First-principles data

K1 O3 Rb1 Sn2 in R-3m, #166, under biaxial strain of -1% in the (0001) plane; DFT (PBEsol); strain perpendicular to the (0001) plane: 0.231 %
Al5 B1 N6 in R3, #146, under biaxial strain of +0.5% in the (0001) plane; DFT (PBEsol); strain perpendicular to the (0001) plane: -0.319 %
Hf1 Mo3 N4 in P-3m1, #164, under biaxial strain of -3% in the (0001) plane; r2SCAN meta-GGA; strain perpendicular to the (0001) plane: 1.768 %
YInGa2O6 in P-3m1, -3% biaxial strain in the (0001) plane; DFT (PBEsol); strain perpendicular to the (0001) plane: 3.251 %
Mo1 Re1 S3 Te1 in P3m1, #156, under biaxial strain of -1% in the (0001) plane; PBE+D3(BJ); strain perpendicular to the (0001) plane: 0.563 %
Al1 Cu1 in R-3m, #166, under biaxial strain of -3% in the (0001) plane; DFT (PBEsol); strain perpendicular to the (0001) plane: 1.456 %
Cd1 Mg4 S4 Te1 in R3m, #160, under biaxial strain of -2% in the (0001) plane; DFT (PBE); strain perpendicular to the (0001) plane: 1.587 %
Mo2 Nb1 Se8 W1 in P3m1, #156, under biaxial strain of -3% in the (0001) plane; PBE+D3(BJ); strain perpendicular to the (0001) plane: 1.303 %
Ti2Nb2VN5 in R3m, +0.5% biaxial strain in the (0001) plane; DFT-LDA; strain perpendicular to the (0001) plane: -0.458 %
Pt3 S2 Se4 in R3, #146, under biaxial strain of +1% in the (0001) plane; PBE+D3(BJ); strain perpendicular to the (0001) plane: -1.419 %
TiSiC2 in P3m1, -1.2% biaxial strain in the (0001) plane; DFT (PBE); strain perpendicular to the (0001) plane: 1.289 %
Ga2AsBr in R3m, -1% biaxial strain in the (0001) plane; rev-vdW-DF2; strain perpendicular to the (0001) plane: 0.657 %
MoVS2Se2 in P-6m2, +0.75% biaxial strain in the (0001) plane; PBE+D3(BJ); strain perpendicular to the (0001) plane: -0.318 %
Hf1 S6 Sn1 Zr1 in P3m1, #156, under biaxial strain of -2% in the (0001) plane; PBE+D3(BJ); strain perpendicular to the (0001) plane: 0.961 %
Ge1 Pd6 Si2 in P-6, #174, under biaxial strain of +1.5% in the (0001) plane; DFT (PBE); strain perpendicular to the (0001) plane: -2.552 %
delafossite LaCuO2, under biaxial strain of +1.5% in the (0001) plane; DFT (PBE); strain perpendicular to the (0001) plane: -1.092 %
Co9 Mo1 Ta2 in R3m, #160, under biaxial strain of -1.6% in the (0001) plane; DFT (PBEsol); strain perpendicular to the (0001) plane: 0.996 %
ordered In0.5Ga0.5N in P3m1, #156, under biaxial strain of -1% in the (0001) plane; DFT (PBE); strain perpendicular to the (0001) plane: 0.555 %
ordered W0.8Mo0.2N in P-6m2, #187, under biaxial strain of -2% in the (0001) plane; DFT (PBEsol); strain perpendicular to the (0001) plane: 1.325 %
C2 Pb1 Si1 in R3m, #160, under biaxial strain of -3% in the (0001) plane; DFT (PBE); strain perpendicular to the (0001) plane: 1.026 %
Bi1 Na1 S2 in R-3m, #166, under biaxial strain of +0.75% in the (0001) plane; DFT (PBEsol); strain perpendicular to the (0001) plane: -0.653 %
C2 N3 Nb2 W3 in P-6m2, #187, under biaxial strain of +2% in the (0001) plane; r2SCAN meta-GGA; strain perpendicular to the (0001) plane: -0.788 %
S1 Se1 Sn1 in P3m1, #156, under biaxial strain of +0.8% in the (0001) plane; PBE+D3(BJ); strain perpendicular to the (0001) plane: -0.672 %
ordered Ge0.6Si0.4 in R-3m, #166, under biaxial strain of +1.2% in the (0001) plane; DFT (PBEsol); strain perpendicular to the (0001) plane: -0.463 %